Simulation summary

With PBEsol on HSE06 geometries, we obtain for the (F_O–F_O) defect complex in ordered Hf0.5Zr0.5O2 in Pc (polar orthorhombic phase, Hf and Zr in alternate (001) planes, charge -1, spin 1/2, on the O site with 1 Hf and 2 Zr at a mean 2.11 Å and the O site with 1 Hf and 2 Zr at a mean 2.11 Å, about C1 symmetry, nucleus: Hf with 7 O at 2.04 to 2.26 Å, 5.79 Å from the atom with the most spin) (remark: hardly checked against measurements for such a metal; this charge is never the stable one; the isotropic part lacks core polarization) a Hf-177 isotropic HFCC of 22.3 MHz and a ¹⁷⁷Hf anisotropic hyperfine parameter b (A∥ = a + 2b) of 0.57 MHz.
Calculations on the (Sn_Hf–N_i) defect complex in baddeleyite-type HfO2 (charge +2, spin 1/2, about C1 symmetry, nucleus: Hf with 7 O at 2.02 to 2.26 Å and 1 N at 2.94 Å, 2.94 Å from the atom with the most spin) with DD-PBE0 on HSE06 geometries (remark: the isotropic part lacks core polarization) yield a Hf-177 isotropic HFCC of 22.9 MHz and a ¹⁷⁷Hf anisotropic hyperfine parameter b (A∥ = a + 2b) of 1.50 MHz.
Calculations on B on Si's site next to N on O's site in HfSiO4 in I41/amd (charge +3, spin 1/2, about C1 symmetry, nucleus: Hf with 8 O at 2.06 to 2.59 Å, 3.37 Å from the atom with the most spin) with PBEsol on HSE06 geometries (remark: the isotropic part lacks core polarization) yield a Hf-177 isotropic HFCC of 16.7 MHz and a ¹⁷⁷Hf anisotropic hyperfine parameter b (A∥ = a + 2b) of 2.17 MHz.